Ga2CuPt4La in R-3m; r²SCAN; number of electrons in occupied 3d states per Cu atom 9.7; normalized first moment of the occupied Cu 3d projected density of states about E_F -2.64 eV; number of electrons in occupied 4s states per Ga atom 1.2; normalized first moment of the occupied Ga 4s projected density of states about E_F -7.30 eV; number of electrons in occupied 4p states per Ga atom 2.3; normalized first moment of the occupied Ga 4p projected density of states about E_F -4.05 eV
Ga2Ag4Mg in Fddd; r²SCAN; number of electrons in occupied 4d states per Ag atom 9.8; normalized first moment of the occupied Ag 4d projected density of states about E_F -5.28 eV; number of electrons in occupied 4s states per Ga atom 1.4; normalized first moment of the occupied Ga 4s projected density of states about E_F -6.65 eV; number of electrons in occupied 4p states per Ga atom 2.8; normalized first moment of the occupied Ga 4p projected density of states about E_F -3.35 eV
Au4Pd3Ni in I4/mmm; r²SCAN; number of electrons in occupied 3d states per Ni atom 8.7; normalized first moment of the occupied Ni 3d projected density of states about E_F -1.87 eV; number of electrons in occupied 4d states per Pd atom 9.4; normalized first moment of the occupied Pd 4d projected density of states about E_F -2.23 eV; number of electrons in occupied 5d states per Au atom 9.7; normalized first moment of the occupied Au 5d projected density of states about E_F -4.27 eV
Rh8CoFe2 in C2/m; r²SCAN; number of electrons in occupied 3d states per Fe atom 6.4; normalized first moment of the occupied Fe 3d projected density of states about E_F -3.60 eV; number of electrons in occupied 3d states per Co atom 7.6; normalized first moment of the occupied Co 3d projected density of states about E_F -2.84 eV; number of electrons in occupied 4d states per Rh atom 8.2; normalized first moment of the occupied Rh 4d projected density of states about E_F -2.99 eV
TlPdYb in P-62m; r²SCAN; number of electrons in occupied 6s states per Tl atom 1.2; normalized first moment of the occupied Tl 6s projected density of states about E_F -6.99 eV; number of electrons in occupied 6p states per Tl atom 2.0; normalized first moment of the occupied Tl 6p projected density of states about E_F -2.41 eV
Ga3PtScY2Ge2 in Amm2; r²SCAN; number of electrons in occupied 4s states per Ga atom 1.1; normalized first moment of the occupied Ga 4s projected density of states about E_F -7.21 eV; number of electrons in occupied 4p states per Ga atom 2.2; normalized first moment of the occupied Ga 4p projected density of states about E_F -4.02 eV; number of electrons in occupied 4s states per Ge atom 1.3; normalized first moment of the occupied Ge 4s projected density of states about E_F -9.19 eV
YLaC3 in I2_13; r²SCAN; number of electrons in occupied 2p states per C atom 3.0; normalized first moment of the occupied C 2p projected density of states about E_F -4.71 eV
BiCa2Ba2AsO in I4mm; r2SCAN+rVV10; number of electrons in occupied 4s states per As atom 1.8; occupied As 4s band center relative to the valence band maximum -9.36 eV; number of electrons in occupied 4p states per As atom 4.9; occupied As 4p band center relative to the valence band maximum -1.34 eV; number of electrons in occupied 2p states per O atom 5.4; occupied O 2p band center relative to the valence band maximum -3.37 eV
Sn2InPd2RhLa3 in Amm2; r²SCAN; number of electrons in occupied 5d states per La atom 2.1; normalized first moment of the occupied La 5d projected density of states about E_F -2.23 eV; number of electrons in occupied 4f states per La atom 0.2; normalized first moment of the occupied La 4f projected density of states about E_F -1.67 eV; number of electrons in occupied 4d states per Rh atom 8.4; normalized first moment of the occupied Rh 4d projected density of states about E_F -2.22 eV
black phosphorus (P); r2SCAN+rVV10; number of electrons in occupied 3p states per P atom 3.3; normalized first moment of the occupied P 3p projected density of states about E_F -5.14 eV
C15H12N4S in P-1; r2SCAN+rVV10; number of electrons in occupied 3p states per S atom 4.4; occupied S 3p band center relative to the valence band maximum -1.35 eV
B4O5F2 in C2/m; r2SCAN+rVV10; number of electrons in occupied 2p states per B atom 1.0; occupied B 2p band center relative to the valence band maximum -5.31 eV; number of electrons in occupied 2p states per O atom 4.9; occupied O 2p band center relative to the valence band maximum -3.37 eV; number of electrons in occupied 2p states per F atom 5.5; occupied F 2p band center relative to the valence band maximum -4.33 eV